Computed values

r2SCAN meta-GGA run on LaCo4Ga (space group P-6m2) finished: ε′(633 nm) = -5.1, optical dielectric constant (imaginary part, 633 nm) = 18
r2SCAN meta-GGA run on Bi2HgNpO8 (space group Cmmm) finished: ε′(633 nm) = 4.9, optical dielectric constant (imaginary part, 633 nm) = 1.7
r2SCAN meta-GGA run on Ag8Te2S (space group C2/m) finished: ε′(633 nm) = 7.2, optical dielectric constant (imaginary part, 633 nm) = 7.9
r2SCAN meta-GGA run on CrNiRhIr (space group Pmm2) finished: ε′(633 nm) = -11, optical dielectric constant (imaginary part, 633 nm) = 39